{"compound": "In-Ga-O in the amorphous phase (In:Ga at. ratio 1:2)", "system": "O atom (bonded to 3 In and 1 Ga; 3.47 Å from the defect) at an O vacancy (charge 0; the missing O was bonded to 1 In and 2 Ga; nearest metals Ga at 1.2 Å, In at 2.2 Å, Ga at 2.6 Å, Ga at 2.8 Å and Ga at 3.5 Å)", "method": "LAK on r2SCAN geometries", "remark": "such values missed their lab check; a learned potential made the glass", "quadrupole coupling C_Q of ¹⁷O [MHz]": 2.05}
{"compound": "Ga-Zn-O in the amorphous phase (Ga:Zn at. ratio 1:5)", "system": "O atom (bonded to 1 Ga and 2 Zn; 3.39 Å from the defect) at an O vacancy holding one H (charge -1; as H on metal; the missing O was bonded to 2 Ga and 1 Zn; nearest metals Ga at 1.4 Å, Ga at 1.6 Å, Zn at 1.7 Å, Zn at 3.2 Å and Zn at 3.3 Å)", "method": "HSE06 on r2SCAN geometries", "remark": "such values missed their lab check; a learned potential made the glass; it may ionize in a larger cell; metals trap two of the electrons, and in HSE06 such forms are almost never as stable as charge +1", "quadrupole coupling C_Q of ¹⁷O [MHz]": 3.92}
{"compound": "amorphous In-Ga-Zn-O (In:Ga:Zn = 3:2:1)", "system": "O atom (bonded to 2 In and 1 Ga; 3.15 Å from the defect) at interstitial H (charge -1; as a hydroxyl; nearest metals Ga at 2.5 Å, Ga at 2.6 Å, Ga at 2.6 Å, In at 2.8 Å and In at 2.8 Å)", "method": "DFT-r2SCAN", "remark": "such values missed their lab check; a learned potential made the glass; it may ionize in a larger cell; metals trap two of the electrons, and in HSE06 such forms are almost never as stable as charge +1; includes a lasting rearrangement of the glass", "quadrupole coupling C_Q of ¹⁷O [MHz]": 5.03, "field-gradient asymmetry η": 0.22}
{"compound": "In-Zn-O in the amorphous phase (In:Zn at. ratio 1:1)", "system": "O atom (bonded to 1 In and 3 Zn at 1.93 to 2.11 Å) (the lower in coupling of 2 such), quenched sample no. 5, free of defects", "method": "HSE06 on r2SCAN geometries", "remark": "such values missed their lab check; a learned potential made the glass", "quadrupole coupling C_Q of ¹⁷O [MHz]": -1.71}
{"compound": "In-Zn-O in the amorphous phase (In:Zn at. ratio 1:2)", "system": "O atom (bonded to 4 In; 2.49 Å from the defect) at an O vacancy holding one H (charge +1; as H on metal; the missing O was bonded to 2 In and 2 Zn; nearest metals Zn at 1.9 Å, In at 2.1 Å, In at 2.2 Å, Zn at 2.7 Å and Zn at 3.4 Å)", "method": "HSE06 on r2SCAN geometries", "remark": "such values missed their lab check; a learned potential made the glass; includes a lasting rearrangement of the glass", "quadrupole coupling C_Q of ¹⁷O [MHz]": 3.09}
{"compound": "amorphous In-Ga-Zn-O (In:Ga:Zn = 1:4:1)", "system": "O atom (bonded to 1 In and 2 Ga; 3.32 Å from the defect) at interstitial H (charge -1; as a hydroxyl; nearest metals Ga at 2.2 Å, Ga at 2.7 Å, Ga at 2.7 Å, Ga at 2.8 Å and In at 3.0 Å)", "method": "HSE06 on r2SCAN geometries", "remark": "such values missed their lab check; a learned potential made the glass; metals trap two of the electrons, and in HSE06 such forms are almost never as stable as charge +1; includes a lasting rearrangement of the glass", "quadrupole coupling C_Q of ¹⁷O [MHz]": 5.16}
{"compound": "amorphous In-Ga-Zn oxide (In:Ga:Zn = 1:1:4)", "system": "O atom (bonded to 1 In and 3 Zn at 1.91 to 2.16 Å), defect-free, quenched sample 5", "method": "DFT-r2SCAN", "remark": "such values missed their lab check; a learned potential made the glass", "quadrupole coupling C_Q of ¹⁷O [MHz]": -3.03, "field-gradient asymmetry η": 0.68}
{"compound": "amorphous In-Ga-Zn-O (In:Ga:Zn = 1:1:2)", "system": "O atom (bonded to 1 In and 3 Zn at 1.97 to 2.25 Å), quenched sample no. 8, free of defects", "method": "DFT-r2SCAN", "remark": "such values missed their lab check; a learned potential made the glass", "quadrupole coupling C_Q of ¹⁷O [MHz]": 3.22, "field-gradient asymmetry η": 0.76}
{"compound": "amorphous In-Ga-Zn-O (In:Ga:Zn = 1:3:6)", "system": "O atom (bonded to 2 In and 2 Zn; 2.93 Å from the defect) at an O vacancy (charge +2; the missing O was bonded to 3 In and 1 Zn; nearest metals Zn at 2.4 Å, In at 2.4 Å, In at 2.5 Å, In at 2.7 Å and In at 2.9 Å)", "method": "HSE06 on r2SCAN geometries", "remark": "such values missed their lab check; a learned potential made the glass; includes a lasting rearrangement of the glass; the sign means little, as η is near 1", "quadrupole coupling C_Q of ¹⁷O [MHz]": -4.47}
{"compound": "In-Zn-O in the amorphous phase (In:Zn at. ratio 1:5)", "system": "O atom (bonded to 2 In and 2 Zn at 1.95 to 2.44 Å), quenched sample no. 6, free of defects", "method": "DFT-r2SCAN", "remark": "such values missed their lab check; a learned potential made the glass", "quadrupole coupling C_Q of ¹⁷O [MHz]": -2.14, "field-gradient asymmetry η": 0.39}
{"compound": "Ga-Zn-O in the amorphous phase (Ga:Zn at. ratio 1:1)", "system": "O atom (bonded to 2 Ga and 1 Zn; 3.95 Å from the defect) at interstitial H (charge -1; as a hydroxyl; nearest metals Zn at 2.4 Å, Ga at 2.5 Å, Ga at 2.6 Å, Zn at 2.7 Å and Ga at 3.0 Å)", "method": "LAK on r2SCAN geometries", "remark": "such values missed their lab check; a learned potential made the glass; metals trap two of the electrons; includes a lasting rearrangement of the glass", "quadrupole coupling C_Q of ¹⁷O [MHz]": -5.32}
{"compound": "amorphous Ga-Zn oxide (Ga:Zn = 2:1)", "system": "O atom (bonded to 2 Ga and 1 Zn; 2.82 Å from the defect) at interstitial H (charge -1; as a hydroxyl; nearest metals Ga at 2.5 Å, Ga at 2.5 Å, Ga at 2.6 Å, Ga at 3.0 Å and Ga at 3.1 Å)", "method": "LAK on r2SCAN geometries", "remark": "such values missed their lab check; a learned potential made the glass; metals trap two of the electrons; includes a lasting rearrangement of the glass; the sign means little, as η is near 1", "quadrupole coupling C_Q of ¹⁷O [MHz]": -5.04}